- Cs3Al2Sb3 (P2_1/m), Cr dopant on an Al site: r2SCAN+rVV10 with HSE06 band edges (remark: further charges may be stable) emission width at 300 K (hole capture at charge -1) 0.25 eV